formula  symmetry  case  functional  remark  energy relative to the P63/mmc structure [meV/atom]
rock-salt GaTe  Fm-3m  -  PBE  doubtful: it includes the strain energy of another functional's geometry  139.1
PtAg  Pm-3m  -  PBE  doubtful: it includes the strain energy of another functional's geometry  204.1
cubic diamond (C)  -  -  rev-vdW-DF2  -  42.54
delta′-NbN  P63/mmc  started as NiAs type  PBEsol  doubtful: it includes the strain energy of another functional's geometry  136.8
GaS  R-3m  -  PBE  doubtful: it includes the strain energy of another functional's geometry  0.63
BN  Fmm2  -  optB88-vdW  -  -0.53
GeC  P63/mmc  started as NiAs type  r2SCAN  doubtful: it includes the strain energy of another functional's geometry  540.4
FeSe  F-43m  -  LDA  not the ground state; doubtful: it includes the strain energy of another functional's geometry  136.3
WO2  R3m  -  rev-vdW-DF2  -  -0.83
HfN  P-6m2  -  LDA  doubtful: it includes the strain energy of another functional's geometry  368.8
InS  C2/m  -  r2SCAN+rVV10  -  -2.82
α-cristobalite GeO2  P41212  -  r2SCAN  doubtful  -118.4
cubic BaTiO3  Pm-3m  -  SevenNet-0+D3(BJ) (machine-learned potential)  -  -3.17
cubic BaZrO3  Pm-3m  started as R3m  PBEsol  -  -65.00
cubic Na2S  -  -  PBE  -  -104.5
body-centered cubic Al  -  -  SevenNet-0 (machine-learned potential)  -  48.80
A15 Cr3Pt  -  input geometry: Pm-3n  vdW-DF-C09  doubtful: it includes the strain energy of another functional's geometry  -12.05
hcp Sn  P63/mmc  starting from hexagonal close packing  MACE-MPA-0 (machine-learned potential)  -  74.59
ST12 Ge  -  -  LDA  -  109.3
TiP  P-6m2  -  AM05  doubtful: it includes the strain energy of another functional's geometry  77.64
FeTe  Fm-3m  -  MACE-MPA-0 (machine-learned potential)  not the ground state; doubtful: it includes the strain energy of another functional's geometry  273.7
zinc blende CuBr  -  initially I-4m2  PET-MAD-S 1.6+D3(BJ) (machine-learned potential)  -  -45.29
ordered Mg0.5Zn0.5  Pm-3m  -  PBEsol  doubtful: it includes the strain energy of another functional's geometry  15.02
fluorite-type SnO2  -  -  PBEsol  -  -311.8